We ran AIREBO (force field) on a sheet of C (Fmmm) (4 layers) (remark: doubtful: it includes the strain energy of another functional's geometry) and found that its energy of cleavage is 0.31 J m-2.
When the neutral H_i defect in ordered SrIn0.5Al3.5 (C2, #5) (supercell size: 30 atoms, reference: pure elements) is calculated with GGA-PBEsol, the formation energy E_f is 0.26 eV.
We ran r²SCAN on Ni substituting for Ti in BaSrTi2O6 (Amm2) (1 in 8) and found that its calculated maximum gap around the Fermi energy is 0.824 eV and its calculated electronic gap between occupied and empty levels is 0.627 eV. Experimentally, Ba0.5Sr0.5TiO3 (alloy, Pm-3m) has an optical gap of 3.2 eV (film, spin-coated at 8000 rpm on Si, annealed at 850 C, Tauc plot from reflectance).
When the (110) surface plane of BeCoNiGe (F-43m, #216) (slab thickness = 7.7 Å) is calculated with GGA-PBE, the electron work function is 4.87 eV.
We ran GGA-PBE on the Cr_Sn defect in ilmenite-type MnSnO3 (R-3, #148) (sublattice concentration 1/8) and found that its net spin magnetic moment per cell is 2 Bohr magnetons and its maximum local spin moment is 4.053 Bohr magnetons.
We ran r²SCAN on a (110) slab of PdNi (approximately 9 Å thick, {100} in cubic notation) and found that its net magnetization is 0.63 μB/atom.
We ran GGA-PBEsol on the C_N defect (site 5 of 6) in Ga5AlN6 (P3m1, #156) (sublattice concentration 1/24) (remark: doubtful) and found that its net spin magnetic moment per cell is 0.489 Bohr magnetons and its maximum local spin moment is 0.141 Bohr magnetons.
We ran LDA on the neutral Va_Al defect (site 3 of 3) in ordered Ga0.5Al1.5O3 (R3, #146) (simulation box of 40 atoms) and found that its net spin magnetic moment per cell is 2.999 Bohr magnetons and its maximum local spin moment is 0.317 Bohr magnetons.
When Ni6PGaSn (P-6, #174) is calculated with GGA-PBEsol, the formation energy is -0.40 eV per atom.
When the neutral O_i defect in rock-salt TaC (32-atom host supercell, Ta-rich regime) is calculated with GGA-PBE, the formation energy E_f is 2.30 eV.
We ran PBE+D3(BJ) on CdBrCl (Pmm2, #25) and found that its ρ is 4.075 g cm⁻³, its average nearest-neighbour interatomic distance is 2.541 Å, its average bond length from Cl to its 2 closest atoms is 2.502 Å and its average bond length from Br to its 2 closest atoms is 2.618 Å.
When the neutral Va_In defect (site 2 of 4) in ordered In0.8Ga0.2As (Cm, #8) (simulation box of 30 atoms) is calculated with r²SCAN, the average outward movement of the atoms coordinating the defect site is -0.317 Å and the maximum host-atom displacement Δr_max is 0.344 Å.
When the (100) surface plane of LaAlO3 (I4/mcm, #140) (slab thickness = 5.4 Å) is calculated with GGA-PBE, the EA is 2.09 eV.
When the (010) surface of ZrTiO4 (P21/m) (5.4 Å film) is calculated with GGA-PBEsol, the ionization energy is 7.34 eV.
When a free-standing 2D crystal of HfTaSe4 (P2/m, #10) (layer number N = 1) is calculated with rev-vdW-DF2, the formation energy is -1.00 eV per atom.
When Ni4TiSiO8 (F-43m, #216) is calculated with PBE+U, the net magnetization is 0.57 μB/atom.